Simulation summary

Formula & Theory & Remark & O–C bond length in the adsorbate [Å] & Longest intra-adsorbate C-C bond length [Å] & Longest intra-adsorbate C-F bond length [Å] \\
\hline
Ir(100) with adsorbed BH$_2$OC(CF$_3$)(CHC(CF$_3$)(O)) & rev-vdW-DF2 & a lower, chelated state may have been missed; some starts fell apart, so it may be short-lived & 1.46 & 1.57 & 1.36 \\